Computed values

crystal  system  functional  remark  result
hydroxylated monoclinic HfO2(-111), with 2.3 terminal OH and 2.3 bridging OH per nm²  O atom (in CH3O3S; bonded to S; accepting an H bond from O) of the adsorbed product of the step OH* + MeSO3H → O3SMe* + H2O, coverage 0.76 per nm²  HSE06 ΔSCF on r2SCAN+rVV10 geometries  its lab check passed, but had no case like this; the product may have lower forms  oxygen 1s ionisation energy referred to the adsorbate-free surface's vacuum level after calibration against a single measured line 537.30 eV; XPS chemical shift of O 1s from the substrate component 2.11 eV
bare α-Al2O3(0001)  surface O atom (bonded to Al, and to Mo of the adsorbate; 0.9 Å above the adsorbate-free surface's top heavy atom) beside intact adsorbed MoOCl4, coverage 0.73 per nm²  r2SCAN ΔSCF on r2SCAN+rVV10 geometries  its lab check passed, but had no case like this; partly dissociated, with a bond stretched by over 18%; a bond of the surface opens; less sure, as electrons probably drifted into a level that the hole pulls down  oxygen 1s ionisation energy referred to the adsorbate-free surface's vacuum level after calibration against a single measured line 536.86 eV; XPS chemical shift of O 1s from the substrate component 1.52 eV; O 1s core-level shift from the substrate line (final-state part only) -1.44 eV
OH-terminated m-ZrO2(-111) (4.5 bridging OH nm⁻²)  surface O atom (bonded to 2 H and Zr; donating an H bond to Cl; 0.9 Å above the adsorbate-free surface's top heavy atom) beside reacted HCl (split into Cl (on Zr) and H (on O)), at a coverage of 0.75/nm²  HSE06 ΔSCF on r2SCAN+rVV10 geometries  its lab check passed, but had no case like this; other products may be lower  oxygen 1s ionisation energy referred to the adsorbate-free surface's vacuum level after calibration against a single measured line 538.44 eV; XPS chemical shift of O 1s from the substrate component 3.81 eV
amorphous SiO2 with 4.1 OH per nm²  surface O atom (bonded to H and Si; donating an H bond to O; level with the surface's top heavy atom; one of 2 alike)  PBEsol ΔSCF on r2SCAN+rVV10 geometries  its lab check passed, but had no case like this; one small patch, and a learned potential made the glass; the surface is metastable, as it has a lower form  binding energy E_b of the oxygen 1s level with respect to the vacuum level on a scale anchored to one measured peak 537.79 eV; XPS chemical shift of O 1s from the substrate component -0.37 eV